DFT results

compound	space group	system	functional	remark	result
hafnium dioxide (HfO2)	Pca21, No. 29	pair made of magnesium incorporated on the hafnium sublattice and tantalum incorporated on the hafnium sublattice, charge -2, spin 1/2, about C1 symmetry, nucleus: Ta with 7 O at 1.94 to 2.40 Å, part of the defect and with the most spin	DD-PBE0 on HSE06 geometries	the electron may be partly the host's own	net spin on the atom (in its Voronoi cell) 0.699 electrons
IGZO (ZnInGaO4)	R3m, No. 160	platinum incorporated on the gallium sublattice, chemically ordered cell, 1E20 defects/cc, each of charge -1, Pt relaxes away from the substitutional site, carrier scattering of phonons omitted, direction-averaged	PBEsol (partly with r2SCAN force constants) + T-matrix and Boltzmann transport	the same calculation in r2SCAN missed its lab check on dopants that give free carriers; the defect's scattering is probably a little low; the real, disordered material conducts heat much less well; probably a little high, from the phonon mesh	reduction of the lattice thermal conductivity at 300 K 30 %; added thermal resistivity at 300 K 18 m K/kW
a-GaZnO (Ga:Zn = 1:5)	-	Zn atom (neighbours O at 1.90 and 1.92 Å; H at 1.65 Å; nearest metal Ga at 2.57 Å; 1.56 Å from the defect) at an O vacancy holding one H (charge 0; as H on metal; the missing O was bonded to 1 Ga and 2 Zn; nearest metals Zn at 1.6 Å, Ga at 1.9 Å, Zn at 1.9 Å, Zn at 3.1 Å and Zn at 3.5 Å)	HSE06 on r2SCAN geometries	a learned potential made the glass; it may ionize in a larger cell; this form is never the stable one in HSE06	net s spin on the atom (in its PAW sphere) 0.005 electrons; net p spin on the atom (in its PAW sphere) 0.045 electrons; net d spin on the atom (in its PAW sphere) 0.024 electrons
a-InZnO (In:Zn = 2:1)	-	O atom (bonded to 2 In and 2 Zn at 2.02 to 2.22 Å), pristine, quenched model 7	r²SCAN	such values missed their lab check; a learned potential made the glass	quadrupole coupling C_Q of ¹⁷O 2.47 MHz; field-gradient asymmetry η 0.25
elemental silicon (Si)	Fd-3m, No. 227	ordered alloy formed by replacing 1 out of every 16 Si atoms with Te, charge-neutral Si15Te cell with R3m symmetry, under [111] uniaxial tensile stress, remaining stresses zero	r²SCAN	the cell distorts with no load, and only one orientation of that was followed; a metastable form, as the cell has a lower one with no load	shortest Si-Si distance (among the unstrained crystal's neighbours, at the highest stress) 2.33 Å; longest Si-Si distance (among the unstrained crystal's neighbours, at the highest stress) 2.77 Å; shortest Si-Te distance (among the unstrained crystal's neighbours, at the highest stress) 2.65 Å; longest Si-Te distance (among the unstrained crystal's neighbours, at the highest stress) 2.65 Å
bare Pnma-NiSi(010) (shortest cell edge along b)	-	surface Si atom (bonded to 4 Ni and Si, and to Co of the adsorbate; 0.1 Å above the adsorbate-free surface's top heavy atom; one of 2 alike) beside intact adsorbed CoCp2, at a coverage of 0.89/nm²	r2SCAN+rVV10	the thin slab distorts; the surface is metastable, as it has a lower form; partly dissociated, with a bond stretched by over 18%; a bond of the surface opens	shortest bond length Si-Ni 2.25 Å; longest bond length Si-Ni 2.45 Å; bond length Si-Si 2.52 Å; bond length Si-Co (to the adsorbate) 2.29 Å
H transfer to the surface (Si3H8* → SiH3SiHSiH3* + H*) on the Si-terminated NbSi2(10-12) slab with a preadsorbed I layer of 5.2 atoms nm⁻²	-	slab cell with a surface area of 1.53 nm²	RPBE//rev-vdW-DF2	not checked against measurements; an adsorbed state may be short-lived; the surface itself rearranges; the layer rearranges into a higher form than its reference, and a lower one may exist	reaction energy (each species adsorbed separately) -0.16 eV
corundum (aluminium oxide)	-	tellurium incorporated on the oxygen sublattice, total magnetic moment 1 μB for q = +1 and 0 μB for q = 0	HISS	-	mass-weighted displacement ΔQ between the charge states (+1/0) 2.85 amu^½ Å; largest displacement of an atom between the charge states (+1/0) 0.23 Å
h-boron nitride	-	magnesium incorporated on the boron sublattice, at the measured lattice, charge 0, spin 1/2, about C1 symmetry, nucleus: Mg with 4 N at 1.90 to 2.17 Å, part of the defect, 1.99 Å from the atom with the most spin	PBEsol on HSE06 geometries	the isotropic part lacks core polarization	isotropic ²⁵Mg hyperfine coupling a 5.59 MHz; axial ²⁵Mg hyperfine coupling b (A∥ = a + 2b) -0.84 MHz
baddeleyite (zirconium oxide)	-	pair made of germanium incorporated on the zirconium sublattice and germanium incorporated on the zirconium sublattice, charge +1, spin 1/2, about Ci symmetry, nucleus: Zr with 7 O at 2.04 to 2.29 Å, 4.81 Å from the atom with the most spin, mean of 2 alike	HSE06	the isotropic part is numerically unsure by about 3 MHz; the isotropic part lacks core polarization	principal ⁹¹Zr hyperfine value (smallest in size) 0.60 MHz; principal ⁹¹Zr hyperfine value (middle in size) 0.64 MHz; principal ⁹¹Zr hyperfine value (largest in size) 0.67 MHz
H interstitial in amorphous In-Ga-Zn-O (In:Ga:Zn = 1:3:6)	-	154-atom model no. 3, EF = E_CBM, chemical potential from ½H2	HISS	a learned potential made the glass; not checked against measurements; includes a lasting rearrangement of the glass	formation energy at the most stable site (charge -1, as a hydroxyl beside two trapped electrons) 0.31 eV
clean Pd(111) surface	-	Hf atom (bonded to 4 Cl, and to 3 Pd of the surface) of intact adsorbed HfCl4, at a coverage of 0.95/nm²	r2SCAN ΔSCF on r2SCAN+rVV10 geometries	not checked against measurements; less sure for a transition metal in a compound	core-level Hf 4f7/2 binding-energy shift (relative to Hf bonded to 4 Cl in gaseous HfCl4, after adding the adsorbate-free surface's work function) -3.25 eV; initial-state part of the Hf 4f7/2 shift (relative to Hf bonded to 4 Cl in gaseous HfCl4, after adding the adsorbate-free surface's work function) -0.40 eV; final-state (screening) part of the Hf 4f7/2 shift (relative to Hf bonded to 4 Cl in gaseous HfCl4, after adding the adsorbate-free surface's work function) -2.85 eV
gas-phase dissociative ionization e⁻ + TeH(NHtBu) → Te(NHtBu) + H⁺ + 2 e⁻	-	-	PBE0-D3(BJ)//ωB97X-D3(BJ)	not checked against measurements	thermochemical threshold energy at 0 K 16.09 eV
hexagonal gallium(III) nitride	-	pair made of calcium incorporated on the gallium sublattice and silicon incorporated on the gallium sublattice, total magnetic moment 1 μB for q = +1 and 0 μB for q = 0	DD-r2SCAN	-	mass-weighted displacement ΔQ between the charge states (+1/0) 1.95 amu^½ Å; largest displacement of an atom between the charge states (+1/0) 0.14 Å
Pt	Fm-3m	Ge on Pt's site at the 1/2⟨110⟩ 60° dislocation, Burgers vector 1/2⟨110⟩, line along ⟨110⟩, glide plane (111), one defect per 8.3 Å of line	RPBE on PBEsol geometries	the same calculation in r2SCAN missed its lab check in other metals	binding energy to the dislocation (positive if they attract) 0.61 eV
CH3OH* dissociation to CH2OH* and H* on the Rh(211) surface at a Cp precoverage of 1.7 nm⁻²	-	slab cell with a surface area of 1.78 nm²	optB88-vdW//rev-vdW-DF2	the same calculation in rev-vdW-DF2 missed its lab check on clean surfaces' barriers; the search may have missed a lower arrangement of the layer; any barrier to entering the layer is left out	energy of the transition state relative to the gas-phase reactant -0.13 eV
a single Ni adatom on Ta(110) under 1.5% of biaxial tension	-	-	PBEsol	the same calculation in r2SCAN+rVV10 missed its lab check on metal adatoms	adsorption energy from the free atom (negative if bound) -5.602 eV
CH3C(CH3)NH adsorbate on Ni2Al3(10-11), Al-terminated	-	-	rev-vdW-DF2	this method missed its lab check	adsorption energy (negative if bound) -2.30 eV; formation energy (against CH4(g), NH3(g) and H2(g)) 0.83 eV
tetragonal SrTiO3(001) with a TiO2 top layer, initially bare, after 2.5 HBr per nm² are adsorbed	-	reaction HBr(g) → HBr(surface, split or whole), 1.21 nm² slab cell	r2SCAN+rVV10	not checked against measurements; a rebuilt layer, which a real surface needn't reach	mean reaction energy (from zero up to this coverage) -1.91 eV; mean reaction energy (from 0.8 per nm² up to this coverage) -1.86 eV
amorphous InGaZnO_x (In/Ga/Zn molar ratio 2/1/2)	-	In atom (with a share of the trapped electrons; neighbours O at 2.14, 2.15 and 2.35 Å; nearest metal Zn at 2.71 Å; 3.26 Å from the defect) at interstitial H (charge -1; as a hydroxyl; nearest metals Ga at 2.3 Å, Zn at 2.4 Å, In at 2.9 Å, Zn at 3.1 Å and In at 3.3 Å)	r²SCAN	such values missed their lab check, which had only other elements; a learned potential made the glass; the structure isn't a minimum in HSE06; metals trap two of the electrons, and in HSE06 such forms are almost never as stable as charge +1; includes a lasting rearrangement of the glass	quadrupole coupling C_Q of ¹¹⁵In -425 MHz; field-gradient asymmetry η 0.30
bilayer of α-In2Se3-type In2Te3 (fourfold side down) on α-In2Se3-type In2Te3 (fourfold side up) midway between AcBbA BcCaB and AcBbA CaAbC stacking	-	sites labeled bottom to top, uppercase for anions and lowercase for cations	HSE06-D3(BJ) on r2SCAN+rVV10 geometries	not checked against measurements; a layer's own planes slip at some shifts, so it may keep its form only by symmetry; sensitive to the layer spacing, which this method didn't relax	energy relative to AcBbA BcCaB stacking 40.42 meV per unit cell
solid Ca(C5Me5)2(C4H10O) (C4H10O has SMILES CCOCC)	-	molecular crystal, space group P212121, 4 formula units per primitive cell, hypothetical packing copied from the Sr analogue, an ordered model of a disordered crystal	PBE0-D4//rev-vdW-DF2	the same calculation in rev-vdW-DF2 missed its lab check on differences between like compounds	static sublimation energy (no vibrations) 119.5 kJ/mol; sublimation enthalpy at 298 K (estimated as the static energy minus 2RT) 114.5 kJ/mol; D4 dispersion part of the static sublimation energy 128.0 kJ/mol
GaN with dual cation substitution by Be (25%) and Sn (25%) in the layered-hexagonal (h-BN-type) phase, layers held planar	-	σ = 0, single SQS configuration, Ga24Be12Sn12N48	PBEsol	not checked against measurements	lattice constant a 3.276 Å; lattice constant c 4.892 Å
aqueous cleavage of the Si-O bond of Si(OH)2-O in the ring Si(OH)2O(SiH2O)4 (a cluster model of SiO2) by HO2⁻ (keeping its O-O bond)	-	extra explicit waters: 3, etchant: 1 M, mechanism: associative	r2SCAN-D4/SMD//B3LYP-D4	this method missed its lab check	Gibbs energy of the reactant complex relative to the separated reactants (25 °C) -24.5 kJ/mol; Gibbs energy of the first transition state relative to the separated reactants (Si-O forms, 25 °C) 13.7 kJ/mol; Gibbs energy of the intermediate relative to the separated reactants (adduct, 25 °C) -11.2 kJ/mol; Gibbs energy of the second transition state relative to the separated reactants (Si-O breaks, 25 °C) 30.5 kJ/mol; Gibbs energy of the product complex relative to the separated reactants (25 °C) -8.2 kJ/mol
Al-N bond breaking by acid hydrolysis (H3O⁺, aqueous) in the Al(NH2)2(NH3)-NHAl(NH2)2(NH3) cluster model of AlN	-	with 3 extra water molecules treated explicitly, 1 mol L⁻¹ etchant, via hydrolysis	PBE0-D3(BJ)/SMD//B3LYP-D4	this method missed its lab check; the change with temperature is unreliable; the metal has fewer neighbors than in many solids, so may react far more easily than its film; the metal may hold too few waters; ωB97M-V's barriers on metals are below measured ones; forms with a further bridge, which can be much lower, were left out	log10 of the Eyring rate per bond in s⁻¹ (80 °C, 1 mol/L of etchant) 5.1; log10 of the Eyring rate per bond in s⁻¹ (160 °C, 1 mol/L of etchant) 6.6
intermediate in the aqueous cleavage of the Ge-O bond of Ge(GeH3)3-OH (a cluster model of germanium) by OH⁻	-	3 further explicit waters, etchant at 1 mol/L, associative path; at this point: adduct	ωB97M-V/SMD//B3LYP-D4	-	Ge-O Wiberg bond order (bond to the leaving group) 0.35; intrinsic atomic orbital charge on the central Ge 0.46 e; intrinsic atomic orbital charge on the leaving O -0.87 e
first intermediate (INT1) in the aqueous reaction of H3PO4 with SiF3-N(SiH3)2 (silicon nitride cluster model, Si-N scission)	-	2 further explicit waters, etchant at 1 mol/L, associative path; at this point: adduct	B3LYP-D4/C-PCM	-	Si-N distance (bond to the leaving group) 1.723 Å; Si-O distance (new bond) 1.749 Å; angle between the new bond and the bond to the leaving group 122 degrees
bare Cu2O(111)	-	ordered monolayer of the carboxylic acid C8H8O2 (R-COOH → RCOO* + H*, R = benzyl, H* on a surface anion)	r2SCAN+rVV10 on rev-vdW-DF2 geometries	not checked against measurements; a non-stoichiometric surface may be more stable; a small difference, which magnifies errors; at one density or more, not every molecule is bonded to the surface; at one density or more, protons moved, so the layer isn't quite the equation's product; at one density or more, includes a rearrangement of the surface	reaction energy per added molecule (on going from 3.23 to 4.84 per nm², negative if favourable) -1.4 eV
the aqueous cleavage of the Si-O bond of Si(OH)2-O in the ring Si(OH)2O(SiH2O)2 (a cluster model of strained SiO2) by HF with HCl	-	3 further explicit waters, etchant at 1 mol/L, its parts already together, associative path	ωB97M-V/C-PCM//B3LYP-D4	this method missed its lab check	Gibbs energy of the reactant complex relative to the separated reactants (25 °C) 19.5 kJ/mol; Gibbs energy of the first transition state relative to the separated reactants (Si-F forms and H transfer, 25 °C) 63.3 kJ/mol; Gibbs energy of the first intermediate relative to the separated reactants (adduct, 25 °C) 27.9 kJ/mol; Gibbs energy of the second intermediate relative to the separated reactants (adduct, 25 °C) 52.2 kJ/mol; Gibbs energy of the product complex relative to the separated reactants (25 °C) -10.3 kJ/mol
rutile (titania)	-	rhodium incorporated on the titanium sublattice, total magnetization 2 μB (charge +1) and 1 μB (charge 0), defect in a metastable atomic configuration at charges +1 and 0	DD-r2SCAN	depends on the cell's size; such barriers missed their lab check, and real ones can be far lower	classical capture barrier from the configuration-coordinate curves (electron capture at charge +1) 1.24 eV; Marcus capture barrier (electron capture at charge +1) 1.32 eV
protolysis CrO2Cl2 + HN(CH3)2 → CrO2(N(CH3)2)Cl + HCl (gas phase)	-	-	ωB97X-D3(BJ)	-	Cr-N distance (new bond in the first product) 1.75 Å; Cr-N Mayer bond order (new bond in the first product) 1.11; Hirshfeld charge on the Cr in the first product 0.68 e; H-Cl distance (new bond in the second product) 1.28 Å; H-Cl Mayer bond order (new bond in the second product) 0.99
the gas-phase addition Mo((CH3)3CN)2(N(CH3)2)2 + CH3OH → Mo((CH3)3CNH)((CH3)3CN)(N(CH3)2)2(CH3O)	-	-	PW6B95-D3(BJ)//ωB97X-D3(BJ)	not checked against measurements	reaction enthalpy at 298 K -26.9 kJ/mol